DFT (PBEsol) predicts that Y solute substituting for Mo at the 71° mixed dislocation with Burgers vector 1/2⟨111⟩ in molybdenum (Im-3m, #229) (slip vector 1/2⟨111⟩ on (110), line sense along ⟨111⟩, one defect per 8.1 Å of dislocation length) has a distance from Y to its nearest atom (in the bulk) of 2.79 Å and a Löwdin charge of Y (in the bulk) of -0.48 e.